First-principles data

Task: estimate the r2SCAN+SOC result for the (11-20) facet of hexagonal MgZnIn (space group P-6m2) (6.9 Å slab).
Answer: work function 4.12 eV

Q: What does rev-vdW-DF2 give for the (001) facet of orthorhombic Ti2TaGe6 (space group C222) (20.2 Å slab)?
A: The work function is 4.06 eV.

Task: estimate the r2SCAN-L result for the (110) surface of TiPdNiSn (space group F-43m) (11.0 Å film).
Answer: work function 4.37 eV

Q: What does HSE06 give for the (11-20) facet of rhombohedral Pt2CuIn4 (space group R-3m) (6.4 Å slab)?
A: The work function is 4.28 eV.

Task: estimate the r2SCAN+rVV10 result for the (100) facet of tetragonal MnNiCu2 (space group I-4m2) (3.6 Å slab).
Answer: work function 4.34 eV

Q: What does r2SCAN give for the (100) surface of ZrNbNiSi2 (space group C2/m) (8.7 Å film)?
A: The work function is 3.83 eV.

Q: What does rMS-RPBEl give for the (10-10) surface of Ta3V3Rh2 (space group R32) (10.0 Å film)?
A: The work function is 3.92 eV.

Q: What does r2SCAN give for the (10-10) facet of hexagonal La3ZnAl3Si2 (space group P-62m) (18.7 Å slab)?
A: The work function is 2.39 eV.

Task: estimate the BEEF-vdW result for the (110) facet of tetragonal LuAu4 (space group I4/m) (14.1 Å slab).
Answer: work function 5.00 eV

Task: estimate the PBEsol result for the (100) surface of LaZnRhGe2 (space group I-4m2) (6.2 Å film).
Answer: work function 3.87 eV

Q: What does PBEsol give for the (100) facet of tetragonal SrNiSiN (space group P4/nmm) (5.6 Å slab)?
A: The work function is 3.31 eV.

Task: estimate the PBEsol result for the (10-10) facet of hexagonal Sc2Ni3Si (space group P6_3/mmc) (8.6 Å slab).
Answer: work function 3.65 eV

Task: estimate the r2SCAN+SOC result for the (100) surface of LaGa2Al4 (space group Cmmm) (10.6 Å film).
Answer: work function 3.99 eV

Task: estimate the PBEsol result for the (110) facet of tetragonal Fe2Ni3Cu (space group P4/mmm) (3.5 Å slab).
Answer: work function 4.79 eV

Q: What does PBEsol give for the (110) surface of HfRhCoGa (space group F-43m) (8.6 Å film)?
A: The work function is 4.31 eV.

Q: What does HSE06 give for the (0001) facet of hexagonal Mg2PdAl (space group P6_3/mmc) (12.9 Å slab)?
A: The work function is 3.15 eV.

Task: estimate the LDA result for Bi at the Te position (Bi_Te) (next to 3 Ga) in a sheet of In2Ga4Te3S3 (site fraction 1/9) (remark: doubtful).
Answer: work function 5.53 eV

Q: What does r2SCAN give for a sheet of Nb2Se (space group P4/nmm) (2 layers)?
A: The work function is 4.01 eV.

Task: estimate the r2SCAN result for the (001) facet of monoclinic Pt7Ag4 (space group C2/m) (13.4 Å slab).
Answer: work function 5.45 eV

Q: What does r2SCAN give for the (10-10) facet of hexagonal ScZn2 (space group P6_3/mmc) (13.5 Å slab)?
A: The work function is 3.44 eV.

Q: What does r2SCAN give for the (010) facet of monoclinic IrTe5 (space group C2/m) (8.1 Å slab)?
A: The work function is 4.92 eV.

Q: What does OFR2 give for the (110) surface of RuH (space group Fm-3m) (7.0 Å film)?
A: The work function is 4.30 eV.

Task: estimate the LDA result for the (100) facet of tetragonal LaGaAl3 (space group I4mm) (4.3 Å slab).
Answer: work function 4.23 eV

Task: estimate the optB88-vdW result for the (101) facet of tetragonal WIr5Al4 (space group P4/mmm) (11.4 Å slab).
Answer: work function 4.31 eV

Q: What does PBEsol give for the (11-20) surface of Zr2TiVC4 (space group R3m) (6.3 Å film)?
A: The work function is 3.40 eV.

Task: estimate the HSE12 result for the (010) facet of orthorhombic MnFe2Co8Ni (space group Cmm2) (10.5 Å slab).
Answer: work function 3.93 eV

Task: estimate the r2SCAN result for the (110) facet of tetragonal V3Mn2Co (space group P4/mmm) (8.1 Å slab) (remark: doubtful).
Answer: work function 4.65 eV

Task: estimate the SG4 result for the (10-10) facet of hexagonal La3Pd2CuIn3 (space group P-62m) (13.2 Å slab).
Answer: work function 2.62 eV

Q: What does LDA give for the (100) facet of monoclinic KAgInCl6 (space group C2) (6.9 Å slab)?
A: The work function is 7.01 eV.

Task: estimate the HSE06 result for the (110) facet of orthorhombic Y2CuO4 (space group Cmce) (4.9 Å slab).
Answer: work function 4.10 eV

Task: estimate the HSE06 result for a (110)-oriented film of Sc3Ru2Co (≈9-Å-thick layer, film plane {110} in the underlying cubic frame, outermost Co exchanged for Mg).
Answer: work function 4.05 eV

Task: estimate the PBEsol result for the (110) facet of monoclinic Hf3Zr2N4 (space group C2/m) (9.0 Å slab).
Answer: work function 3.56 eV